Simulation summary

| Compound | Case | Theory | Remark | Result |
|---|---|---|---|---|
| (OH + H)/Si(100)-(2×1) at one pair per dimer with all OH along the same edge of the row | reaction O-H* + InMe3 → O-InMe2* + CH4 (first ligand exchange), calculated in a cell of 1.18 square nanometers | rev-vdW-DF2//r2SCAN+rVV10 | not checked against measurements | adsorption energy before reaction (negative if bound) -0.80 eV; reaction energy (from the separated reactants to the separated products) -1.71 eV; reaction energy (from the separated reactants to the adsorbed products, before desorption) -1.86 eV; desorption energy of the gaseous product 0.16 eV |
| α-quartz SiO$_{2}$(0001) with 9.7 OH per nm², all in geminal Si(OH)2 pairs | etch step (*O)2SiF(OH) + HCl(g) → (*O)SiClF(OH) + *OH (HCl breaking the Si-O back bond), simulation cell with a 1.44 nm² cross-section parallel to the surface | ωB97M-V//r2SCAN+rVV10 | not checked against measurements | adsorption energy before reaction (negative if bound) -0.22 eV; reaction energy (from the separated reactants to the product) 0.78 eV; reaction energy (from the separated reactants to the product, at the best site found) 0.27 eV |
| Si$_{0.5}$Ge$_{0.5}$(100)-(2×1), with one Cl on each dimer atom | etch step (*Ge)2GeCl2 + HCl(g) → (*Ge)GeCl3 + *GeH (HCl breaking the Ge-Ge back bond; once the site has reacted with 1 Cl2), at a site where one Ge atom starts bonded to Cl at 2.14, Cl at 2.25, Ge at 2.43, Ge at 2.53 Å, 1.22 nm² cell | r2SCAN+rVV10 | not checked against measurements; includes the strain of a crowded layer; one random arrangement of the alloy | adsorption energy before reaction (negative if bound) -0.28 eV; reaction energy (from the separated reactants to the product) -0.73 eV |
| Ge(111), with one H on each top Ge atom | etch step (*Ge)SiHF2 + H2O(g) → *GeH + SiHF2(OH)(g) (H2O breaking the last Si-Ge back bond), 1.25 nm² cell | r2SCAN+rVV10 | not checked against measurements | adsorption energy before reaction (negative if bound) -0.28 eV; reaction energy (from the separated reactants to the separated products) -0.90 eV; reaction energy (from the separated reactants to the adsorbed products, before desorption) -1.08 eV; desorption energy of the gaseous product 0.18 eV |
| β-Si$_{3}$N$_{4}$(0001) with 6.0 surface NH$_{2}$ and 6.0 surface NH species per square nanometre | reaction N-H* + Si(nPr)Cl3 → N-Si(nPr)Cl2* + HCl (first ligand exchange), cell cross-section 1.50 nm² parallel to the surface | rev-vdW-DF2//r2SCAN+rVV10 | not checked against measurements | adsorption energy before reaction (negative if bound) -0.47 eV; reaction energy (from the separated reactants to the separated products, at the best site found) -0.18 eV |
| 4H-SiC(0001), with one F on each top Si atom | etch step (*C)3SiF + HF(g) → (*C)2SiF2 + *CH (HF breaking the Si-C back bond), 0.98 nm² cell | r2SCAN+rVV10 | not checked against measurements; on the hexagonally stacked one of this polytype's two terraces | adsorption energy before reaction (negative if bound) -0.10 eV; reaction energy (from the separated reactants to the product) 1.08 eV |